Within DFT (PBEsol), CdMnSSe (Cm, No. 8) is found to have a maximum local spin moment of 4.100 μ_B.
Rb2Ti3CrO9 (rubidium titanium chromium oxide) (C2/m, No. 12) was studied in PBE+U, where its maximum local spin moment equals 2.110 μ_B.
Within DFT (r2SCAN), Sr4Fe3F14 (strontium iron fluoride) (P-62m, No. 189) is found to have a maximum local spin moment of 3.680 μ_B.
Within DFT (PBE), HfFeSi (hafnium iron silicide) (Pnma, No. 62) is found to have a maximum local spin moment of 0.000 μ_B.